{"compound": "YMg5Pt", "space_group": "Cmcm, no. 63", "method": "r²SCAN", "average QTAIM atomic volume of Y [Å^3]": 18.4, "average QTAIM atomic volume of Mg [Å^3]": 17.2, "average QTAIM atomic volume of Pt [Å^3]": 49.3}
{"compound": "Y4NiTe2Se", "space_group": "P2/m", "method": "r²SCAN+rVV10", "average QTAIM atomic volume of Y [Å^3]": 16.8, "average QTAIM atomic volume of Ni [Å^3]": 30.7, "average QTAIM atomic volume of Te [Å^3]": 39.8, "average QTAIM atomic volume of Se [Å^3]": 31.8}